Computed values

crystal, symmetry, theory, result
Ba2Mn3Se6O18, P21/c, r²SCAN+U, 2p-projected electron count per O site in the occupied bands 4.9; normalized first moment of the occupied O 2p projected density of states about the VBM -3.56 eV
Ga3ZnNi3, R-3m, r2SCAN, 4p-projected electron count per Ga site in the occupied bands 2.5; centre of gravity of the occupied Ga 4p states with respect to the Fermi energy -4.26 eV
ZrSrN2, R-3m, r2SCAN, 4d-projected electron count per Zr site in the occupied bands 2.0; normalized first moment of the occupied Zr 4d projected density of states about the VBM -2.58 eV; 2p-projected electron count per N site in the occupied bands 4.4; normalized first moment of the occupied N 2p projected density of states about the VBM -1.99 eV
ZnIr8Y3, R3m, r2SCAN, 4d-projected electron count per Y site in the occupied bands 2.2; centre of gravity of the occupied Y 4d states with respect to the Fermi energy -3.01 eV; 5d-projected electron count per Ir site in the occupied bands 8.0; centre of gravity of the occupied Ir 5d states with respect to the Fermi energy -3.04 eV; 3d-projected electron count per Zn site in the occupied bands 10; centre of gravity of the occupied Zn 3d states with respect to the Fermi energy -7.53 eV
VMn2Br6, C2/m, r²SCAN+U+rVV10, 3d-projected electron count per Mn site in the occupied bands 5.2; normalized first moment of the occupied Mn 3d projected density of states about the VBM -4.04 eV; 3d-projected electron count per V site in the occupied bands 3.7; normalized first moment of the occupied V 3d projected density of states about the VBM -0.83 eV; 4p-projected electron count per Br site in the occupied bands 5.5; normalized first moment of the occupied Br 4p projected density of states about the VBM -3.12 eV
ZnZr2N, Cmcm, r2SCAN, 4d-projected electron count per Zr site in the occupied bands 2.9; centre of gravity of the occupied Zr 4d states with respect to the Fermi energy -2.61 eV; 3d-projected electron count per Zn site in the occupied bands 9.9; centre of gravity of the occupied Zn 3d states with respect to the Fermi energy -7.23 eV; 2p-projected electron count per N site in the occupied bands 4.1; centre of gravity of the occupied N 2p states with respect to the Fermi energy -5.22 eV
C17H12N2O4, P-1, r²SCAN+rVV10, 2p-projected electron count per C site in the occupied bands 2.7; normalized first moment of the occupied C 2p projected density of states about the VBM -4.85 eV; 1s-projected electron count per H site in the occupied bands 0.7; normalized first moment of the occupied H 1s projected density of states about the VBM -5.46 eV; 2p-projected electron count per O site in the occupied bands 4.4; normalized first moment of the occupied O 2p projected density of states about the VBM -4.20 eV
BiN2F3, P21/m, r²SCAN+rVV10, 2p-projected electron count per F site in the occupied bands 5.6; normalized first moment of the occupied F 2p projected density of states about the VBM -2.21 eV